Computed values

θ-Al$_2$O$_3$, Al monovacancy, charge +2, spin 3/2, on the Al site with 4 O at a mean 1.77 Å, about C1 symmetry, nucleus: Al with 6 O at 1.78 to 2.10 Å, part of the defect, 3.49 Å from the atom with the most spin / HSE06 hybrid DFT (remark: a lower, rearranged state exists; the state is in doubt; the ground state is unsure; the isotropic part lacks core polarization) / isotropic ²⁷Al HFCC -11.0 MHz / axial hyperfine coupling constant b of ²⁷Al with A∥ = a + 2b 0.47 MHz